Computed values

GeS2 with an amorphous structure, reaction Ge-S + H2O → Ge-OH + H-S of one molecule with one Ge-S bond, one site chosen for a low-lying TS, d(Ge–S) = 2.15 Å, ∠Ge–S–Ge = 105°, 3 S on the attacked Ge, 2 Ge on the leaving S by r2SCAN+rVV10 (remark: a learned potential made the glass) -> calculated gap of the cell at Γ (before the molecule comes) 1.50 eV, calculated gap of the cell at Γ (with the molecule beside it, before it reacts) 1.85 eV
otherwise hydrogen-covered 4H-SiC(0001), reaction C3H8(g) → CH(CH3)2* + H* (dissociative adsorption) at two neighbouring top atoms (bare Si and bare Si), surface supercell of 0.98 nm² by r2SCAN+rVV10 -> C-Si distance at the transition state (a bond that the reaction forms) 2.23 Å, H-Si distance at the transition state (a bond that the reaction forms) 2.05 Å, C-H distance at the transition state (a bond that the reaction breaks) 1.35 Å, lower bound on the transition state's imaginary frequency 1011 cm-1
cleavage of the Si–Ge bond by aqueous OH⁻ in the SiH(OH)2-GeH3 cluster model of SiGe, 3 additional explicit H₂O, etchant at 1 mol L⁻¹, associative reaction path by DLPNO-CCSD(T)/CBS//B3LYP-D4 plus ωB97M-V/SMD solvation (remark: this method missed its lab check; the change with temperature is unreliable; ωB97M-V's barriers for Ge and SiGe are far above those from measured etch rates) -> log10 of the Eyring rate per bond in s⁻¹ (80 °C, 1 mol/L of etchant) 5.4
(101) surface of α-cristobalite SiO2 with a surface NH2 density of 4.9 nm⁻², reaction N-H* + AlCl3 → N-AlCl2* + HCl (first ligand exchange), surface supercell of 1.63 nm² by HSE06-D3(BJ)//r2SCAN+rVV10 (remark: not checked against measurements; the surface is metastable, as it has a lower form) -> adsorption energy before reaction (negative if bound) -2.44 eV, reaction energy (from the separated reactants to the separated products) -0.98 eV, reaction energy (from the separated reactants to the separated products, at the best site found) -1.03 eV, reaction energy (from the separated reactants to the adsorbed products, before desorption) -1.49 eV, desorption energy of the gaseous product 0.51 eV
gas-phase reaction PbEt2 → PbEt + Et by PBE0-D3(BJ) -> bond dissociation enthalpy at 298 K 156.1 kJ/mol, reaction entropy at 298 K and 1 bar 181 J/(mol K)
hexagonal YGa2 (P6/mmm, No. 191), r2SCAN-optimized geometry by HSE06 + Boltzmann transport with a constant mean free path (remark: the same calculation in r2SCAN missed its lab check; the lattice has imaginary phonons at 295 K in one or more functionals) -> apparent carrier density from the size of the mean Hall coefficient at 295 K 8.46 ×10²² cm⁻³, Hall mobility at 295 K per nm of mean free path 0.475 cm²/(V s)
gas-phase reaction SiHMe3 + NH3 → SiHMe2(NH2) + CH4 by transition-state theory on CCSD(T)//PBE0-D3(BJ) (remark: not checked against measurements; the barrier from the reactants' complex may be much higher) -> log10 of the rate per molecule in s⁻¹ under 100 Pa of the co-reactant (200 °C) -20.9, log10 of the rate per molecule in s⁻¹ under 100 Pa of the co-reactant (300 °C) -16.8, log10 of the rate per molecule in s⁻¹ under 100 Pa of the co-reactant (400 °C) -13.9
otherwise Cl-terminated Si(001)-(2×1), reaction Si2H6(g) → SiH3* + SiH3* (dissociative adsorption) at the two atoms of one dimer (bare Si and bare Si), surface supercell of 2.36 nm² by r2SCAN+rVV10 (remark: this method missed its lab check on barriers) -> activation barrier (from the adsorbed state) 0.47 eV, transition-state energy (relative to the separated reactants) -0.19 eV, reverse barrier 2.49 eV, overall barrier (largest rise from any state to a later one) 0.47 eV
gaseous Se(SiMe3)⁺, triplet, cation of: (trimethylsilyl)selenium by ωB97X-D3(BJ) -> Hirshfeld charge on the Se atom 0.49 e, Hirshfeld charge on the trimethylsilyl ligand 0.51 e, Hirshfeld spin population on the Se atom 1.85, Hirshfeld spin population on the trimethylsilyl ligand 0.14
glassy In2O3, O atom (bonded to 4 In; 2.78 Å from the defect) at an O vacancy holding one H (charge +1; as H on metal; the missing O was bonded to 3 In; nearest metals In at 1.9 Å, In at 2.0 Å, In at 2.9 Å, In at 3.6 Å and In at 3.7 Å) by DFT (r2SCAN) (remark: not checked against measurements; a learned potential made the glass; without the cell's charged background, about 0.2 eV higher per unit of positive charge; with the core hole its sign may differ) -> initial-state O 1s binding-energy shift (relative to its element's mean in the defect-free film) 0.13 eV, initial-state O 1s binding-energy shift (relative to the same atom without the defect) 0.06 eV
second transition state in the aqueous cleavage of the Si-Cl bond of Si(OH)3-Cl by HF2⁻, 3 further explicit waters, etchant at 1 mol/L, associative path; at this point: Si-Cl breaks by ωB97M-V/SMD//B3LYP-D4 -> Si-Cl Wiberg bond order (bond to the leaving group) 0.35, intrinsic atomic orbital charge on the central Si 1.88 e, intrinsic atomic orbital charge on the leaving Cl -0.72 e
amorphous In-Ga-Zn oxide (In:Ga:Zn = 1:3:2), O atom (bonded to 1 In and 2 Ga; 2.97 Å from the defect) at an O vacancy holding two H (charge +2; as one H on metal and a hydroxyl; the missing O was bonded to 2 In, 1 Ga and 1 Zn; nearest metals Ga at 1.7 Å, In at 2.2 Å, Zn at 2.6 Å, In at 2.7 Å and Ga at 3.7 Å) by HSE06 on r2SCAN geometries (remark: such values missed their lab check; a learned potential made the glass) -> quadrupole coupling C_Q of ¹⁷O 4.30 MHz
first transition state in the aqueous cleavage of the Si-Si bond of SiH(OH)-SiH2 in the ring SiH(OH)(SiH2)3 (a cluster model of amorphous silicon) by F⁻, 3 further explicit waters, etchant at 1 mol/L, associative path; at this point: Si-F forms by B3LYP-D4/C-PCM -> Si-Si distance (bond to the leaving group) 2.352 Å, magnitude of the imaginary frequency 108 cm-1, Si-F distance (forming bond) 2.134 Å, angle between the forming bond and the bond to the leaving group 87 degrees
cubic SrBi3 (Pm-3m, No. 221), r2SCAN-optimized geometry by hybrid DFT (HSE06) (remark: without dispersion, so weakly bound layers or chains may lie too far apart) -> ballistic conductance per area (across the (001) plane) 0.568 ×10¹⁵ S/m², ballistic conductance per area (across the (110) plane) 0.563 ×10¹⁵ S/m², ballistic conductance per area (across the (111) plane) 0.578 ×10¹⁵ S/m²
gaseous Ge2H4⁻, doublet, anion of: digermene by ωB97X-D3(BJ) -> Hirshfeld charge on each GeH2 group -0.50 e, Hirshfeld spin population on each GeH2 group 0.50
AlCl3 adsorbed at the Al-terminated γ-TiAl(110) surface by detailed balance with unit sticking on rev-vdW-DF2 (remark: this method missed its lab check on binding energies) -> log10 of the desorption rate constant in s⁻¹ (200 °C) -4.1, log10 of the desorption rate constant in s⁻¹ (300 °C) -0.6, log10 of the desorption rate constant in s⁻¹ (400 °C) 1.9
substoichiometric polar Pca2_1 HfO2 with uncompensated oxygen vacancies occupying 3.12% of the O sublattice, fully relaxed Hf32O62 supercell, single-domain, x_1 along the long axis and x_3 along P, with P referenced to fluorite by DFT-PBEsol (remark: not checked against measurements) -> piezoelectric constant d33 -3.2 pm/V, piezoelectric constant d31 -1.9 pm/V, piezoelectric constant d32 -1.8 pm/V, piezoelectric constant d15 -1.9 pm/V, piezoelectric constant d24 7.7 pm/V, piezoelectric constant d33,f of a clamped film (along c) -4.44 pm/V
aqueous-phase reaction of HF plus H3O⁺ with the zirconium silicate model cluster Zr(OH)3–OSi(OH)3 that breaks the Zr–O bond, explicit solvation by 3 extra waters, 1 molar etchant in preassociated form, bond from metal to entering group formed first by LC-ωPBE-D3(BJ)/SMD//B3LYP-D4 (remark: this method missed its lab check; includes the metal's uptake of water; the metal may hold too few waters; forms with a further bridge, which can be much lower, were left out) -> Gibbs energy of the reactant complex relative to the separated reactants (25 °C) -76.1 kJ/mol, Gibbs energy of the first transition state relative to the separated reactants (Zr-F forms, 25 °C) -40.0 kJ/mol, Gibbs energy of the first intermediate relative to the separated reactants (with the bond whole and a new group other than water on the metal, 25 °C) -115.0 kJ/mol, Gibbs energy of the second transition state relative to the separated reactants (2 H transfers, 25 °C) -72.7 kJ/mol, Gibbs energy of the second intermediate relative to the separated reactants (with the bond whole and a new group other than water on the metal, 25 °C) -79.9 kJ/mol, Gibbs energy of the third transition state relative to the separated reactants (Zr-O breaks, 25 °C) -52.1 kJ/mol
the gas-phase reaction GeMe3(OSiH3) → GeMe2(OSiH3) + Me by ωB97M-V//PBE0-D3(BJ) -> bond dissociation enthalpy at 298 K 337.7 kJ/mol, Gibbs energy of reaction at 298 K and 1 bar 289 kJ/mol, Gibbs energy of reaction at 500 K and 1 bar 256 kJ/mol, Gibbs energy of reaction at 700 K and 1 bar 223 kJ/mol
ZrSi (Cmcm), Zr on Si's site by RPBE + dilute-defect thermodynamics with r2SCAN vibrations (remark: not checked against measurements) -> log10 of the equilibrium concentration per lattice site at 400 °C (stoichiometric crystal) -34.6, log10 of the equilibrium concentration per lattice site at 400 °C (0.2 at.% excess Si) -51.4, log10 of the equilibrium concentration per lattice site at 400 °C (0.2 at.% excess Zr) -9.0
protonolysis reaction Al(CH3)2Cl(g) + HCl(g) → Al(CH3)Cl2(g) + CH4(g) by ωB97X-D3(BJ) -> Al-C distance (reacting bond in the first reactant) 1.94 Å, Al-C Mayer bond order (reacting bond in the first reactant) 1.10, Hirshfeld charge on the Al in the first reactant 0.58 e, H-Cl distance (reacting bond in the second reactant) 1.28 Å, H-Cl Mayer bond order (reacting bond in the second reactant) 0.99
an isolated pair of neutral Nb and Tl atoms, lowest electronic state found, head-on collision, by centre-of-mass energy by scalar-relativistic Hartree-Fock (remark: not checked against measurements) -> distance of closest approach (at 300 eV) 0.989 Å, distance of closest approach (at 1000 eV) 0.741 Å, distance of closest approach (at 3000 eV) 0.539 Å
SiH(CH3)3 on Ru(0001) with 11.8 preadsorbed Si atoms per nm², A = 1.02 nm² by RPBE//rev-vdW-DF2 (remark: the same calculation in rev-vdW-DF2 missed its lab check on clean surfaces; the surface itself rearranges; the layer rearranges into a lower form than its reference) -> adsorption energy (negative if bound) 0.22 eV
gaseous TaCl2(NMe2), name: dichloro(dimethylamido)tantalum by r2SCAN-D4//ωB97X-D3(BJ) (remark: a ground state's spin is unsure) -> electronic energy of the triplet relative to the singlet 0.05 eV
NH2/NH-terminated β-Si3N4(0001) with 6.0 NH2 nm⁻² and 6.0 NH nm⁻², N atom (in C9H17N2Zr; bonded to 2 C and Zr; accepting an H bond from N; one of 2 alike) of the adsorbed product of the step N-H* + ZrCp(NMe2)3 → N-Zr(C5H5)(NMe2)2* + HNMe2, θ = 0.67 nm⁻² by r2SCAN+rVV10 (remark: the product may have lower forms) -> bond length N-C 1.45 Å, bond length N-Zr 2.10 Å, hydrogen-bond length from H to its acceptor (accepted from N) 2.36 Å, height above the adsorbate-free surface's top heavy atom 2.6 Å
NH2- and H-covered AlN(10-10), each outermost Al bearing one NH2 and each outermost N one H, reaction N-H* + Hf(NMe2)4 → N-Hf(NMe2)3* + HNMe2 (first ligand exchange), surface supercell of 0.93 nm² by r2SCAN+rVV10 -> zero-point correction to the adsorption energy before reaction 0.03 eV, zero-point correction to the reaction energy (from the separated reactants to the separated products) 0.04 eV
glassy InGaZnO4, O atom (bonded to 1 In and 2 Ga; 3.63 Å from the defect) at interstitial H (charge +1; as a hydroxyl; nearest metals Ga at 2.5 Å, In at 2.6 Å, In at 2.8 Å, Zn at 2.8 Å and Ga at 2.8 Å) by DFT (r2SCAN) (remark: not checked against measurements; a learned potential made the glass; without the cell's charged background, about 0.2 eV higher per unit of positive charge; with the core hole its sign may differ) -> initial-state O 1s binding-energy shift (relative to its element's mean in the defect-free film) 0.10 eV, initial-state O 1s binding-energy shift (relative to the same atom without the defect) 0.26 eV
Mo(110), with half a layer of O in threefold hollows (2×1), C atom (in C4H9S; bonded to 2 H and 2 C; one of 2 alike) of reacted BuSH (split into C4H9S (on Mo) and H (on Mo)), coverage 0.89 per nm² by r2SCAN ΔSCF on r2SCAN+rVV10 geometries (remark: not checked against measurements; other products may be lower) -> initial-state part of the C 1s shift (relative to C bonded to 2 H and 2 C in gaseous BuSH, 1.52 and 1.53 Å from its heavy neighbours, after adding the adsorbate-free surface's work function) 0.60 eV
clean Cu(100), tetrakis(ethylmethylamido)hafnium adsorbed, supercell area of 1.01 nm² by transition-state theory on r2SCAN+rVV10 (remark: crowded by its periodic images) -> Arrhenius activation energy of molecular desorption (250 °C) 2.16 eV, log10 of the prefactor of molecular desorption in s⁻¹ (250 °C) 22.7, log10 of the rate constant of molecular desorption in s⁻¹ (150 °C) -3.0, log10 of the rate constant of molecular desorption in s⁻¹ (250 °C) 1.9, log10 of the rate constant of molecular desorption in s⁻¹ (350 °C) 5.2, log10 of the rate constant of molecular desorption in s⁻¹ (450 °C) 7.6
adsorbed Co(NO) on Co(0001) by RPBE//rev-vdW-DF2 (remark: the same calculation in rev-vdW-DF2 missed its lab check; a ligand is bound by another atom than usual) -> formation energy (against Co(s), NH3(g), H2O(g) and H2(g)) 3.34 eV
shorted PbTiO3-based FeCAP (P4mm phase, (001) orientation) with Al(001) electrodes, 17 cation planes thick, ending in PbO, fcc Al strained to fit the film, abrupt single-domain model by r2SCAN+rVV10 (remark: this method missed its lab check; sensitive to the k-mesh; a band edge is near the Fermi level in r2SCAN+rVV10, so carriers may spill into the film; includes any change in the interface's bonding) -> change in the electron barrier on polarization switching (pointing away from the electrode minus toward it) 0.40 eV, change in the electron barrier on polarization switching (pointing away from the electrode minus toward it, scaled to a thick film) 0.42 eV, effective screening length 0.020 Å
gas-phase ion-pair formation e⁻ + Al(vinyl)3 → Al(vinyl)2⁺ + C2H3⁻ + e⁻ by B2GP-PLYP-D3(BJ)//ωB97X-D3(BJ) (remark: not checked against measurements) -> thermochemical threshold energy at 0 K 9.54 eV